DFT results

optB88-vdW//rev-vdW-DF2 run on reaction IrCp(CO)2* + O* → IrCp(CO)* + CO2* on Ir(111) precovered with 5.0 O per nm², 1.61 nm² cell (remark: the same calculation in rev-vdW-DF2 missed its lab check on clean surfaces' barriers; the clean surface's cell may differ in width; the clean surface's value is doubtful; it binds differently on the clean surface) finished: energy of the transition state less that on the clean surface, both relative to the gas = 1.86 eV
r²SCAN run on 4H-SiC [P6_3mc], O-Mg pair (O_i–Mg_Si), 4H polytype, charge 0, on the C site with 4 Si at 1.88 to 1.90 Å and the Si site with 4 C at 1.88 to 1.89 Å (remark: such values missed their lab check) finished: initial-state C 1s binding-energy shift from the perfect crystal (one atom 1.7 Å from the defect's centre) = 2.95 eV, initial-state C 1s binding-energy shift from the perfect crystal (mean over 2 atoms 2.3 Å from the defect's centre) = -1.15 eV, initial-state Si 2p binding-energy shift from the perfect crystal (one atom 2.5 Å from the defect's centre) = 0.56 eV, initial-state C 1s binding-energy shift from the perfect crystal (mean over 2 atoms 2.7 Å from the defect's centre) = -0.20 eV, initial-state Si 2p binding-energy shift from the perfect crystal (mean over 2 atoms 2.9 Å from the defect's centre, the lower in value of 2 sorts there) = -0.29 eV, initial-state Si 2p binding-energy shift from the perfect crystal (mean over 2 atoms 2.9 Å from the defect's centre, the higher in value of 2 sorts there) = 0.04 eV
HSE run on cubic ordered Mg0.25Zn0.75Se [P-43m], substitutional Sc on the Zn site (Sc_Zn), an ordered alloy (remark: a lower state may be missing; a further charge may be stable; this method missed its lab check) finished: highest stable charge = 1 e, lowest stable charge = 0.00 e
r2SCAN with a full core hole run on amorphous In-Ga-Zn oxide (In:Ga:Zn = 1:1:2), O atom (neighbours Zn at 1.98 Å (which has 4 O), Zn at 1.99 Å (4 O), In at 2.18 Å (6 O), In at 2.18 Å (6 O)), defect-free, quenched sample 8, 1 eV broadening, energy scale calibrated to ZnO's measured peak (remark: not checked against measurements; a learned potential made the glass) finished: peak cross-section of the O K-edge absorption (1st of 2 peaks) = 1.03 Mb, peak cross-section of the O K-edge absorption (2nd of 2 peaks) = 0.85 Mb
ωB97M-V/SMD//B3LYP-D4 run on the aqueous oxidation of the Si-H bond of SiH(GeH3)2-H (a cluster model of SiGe) by H2O2 with HCl, 3 further explicit waters, etchant at 1 mol/L, its parts already together, one-step oxidation (remark: this method missed its lab check; the change with temperature is unreliable; probably too high, as this functional overestimates saddles with a long O-O bond) finished: Gibbs energy barrier at 80 °C (largest rise from the reactants or any minimum reached first) = 151.2 kJ/mol, log10 of the Eyring rate per bond in s⁻¹ (80 °C, 1 mol/L of preassociated etchant) = -9.5
HSE06 ΔSCF run on Al2O3 on cation-terminated In0.5Ga0.5As(001), Al atom (bonded to 4 O at 1.71 to 1.81 Å; 1.9 Å from the defect's centre; 1.9 Å into the amorphous Al2O3 from the interface) at an O vacancy (charge +2; at the interface) in a stack (remark: atoms' shifts narrowly missed their lab check; one small model of the interface; the alloy is an ordered stand-in; the frozen core made Al's shifts 12% off in test molecules) finished: core-level Al 2p binding-energy shift (relative to the same atom without the defect) = 1.11 eV
r2SCAN+rVV10 run on clean W(110), surface W atom (bonded to H and 10 W; 0.1 Å below the adsorbate-free surface's top heavy atom) beside the adsorbed product of the step Ta(NMe2)5 → Ta(NMe2)4* + NMe2*, coverage 0.88 per nm² (remark: the product may have lower forms) finished: bond length W-H = 2.20 Å, shortest bond length W-W = 2.63 Å, longest bond length W-W = 3.13 Å
HSE06 ΔSCF on HSE06+D3(BJ) geometries run on amorphous HfO2 on monolayer WSe2, W atom (bonded to 1 H at 1.86 Å and 5 Se at 2.50 to 2.53 Å; bonded to the added H; 3.1 Å into the monolayer WSe2 from the other interface) at a Se vacancy with added 2 H (charge -1; spin moment 1 μB; 2.0 Å into the monolayer WSe2 from the interface) in a stack (remark: atoms' shifts narrowly missed their lab check; one small model of the interface; the mean of any spin-split line) finished: core-level W 4f binding-energy shift (relative to the same atom without the defect) = -0.61 eV